Compound & Space group & System & Functional & Remark & a_iso(¹¹B) [MHz] & Dipolar hyperfine coupling T of ¹¹B (A∥ = a_iso + 2T) [MHz] \\
\hline
BN (boron nitride) & F-43m & boron–nitrogen divacancy (V_B–V_N), charge -1, spin 1/2, about Cs symmetry, nucleus: B with 4 N at 1.52 to 1.59 Å, 1.52 Å from the atom with the most spin, mean of 2 alike & HSE & in a test radical the isotropic part was over 25% off the all-electron value & -17.6 & 2.97 \\